Simulation summary

Q: What does r²SCAN+U give for the copper iron hafnium oxide CuFeHf2O6 (space group P-31m)?
A: The theoretical density is 7.42 g/cm³ and the energy relative to competing phases is 319 meV/atom.

Q: What does DFT (r2SCAN) give for Zr2Ir3Pt3 intermetallic (space group Pmmm)?
A: The theoretical density is 17.66 g/cm³, the energy relative to competing phases is 14 meV/atom, the atomization energy per atom is 7.17 eV per atom and the DOS at EF is 0.45 per eV per atom.

Q: What does DFT (r2SCAN) give for the molybdenum silicide MoSi (space group P2_13)?
A: The theoretical density is 7.19 g/cm³, the energy relative to competing phases is 107 meV/atom, the atomization energy per atom is 5.47 eV per atom and the DOS at EF is 0.61 per eV per atom.

Q: What does DFT (r2SCAN) give for the barium ruthenium oxide BaRu2O5 (space group P-1)?
A: The theoretical density is 6.54 g/cm³, the energy relative to competing phases is 34 meV/atom and the atomization energy per atom is 5.30 eV per atom.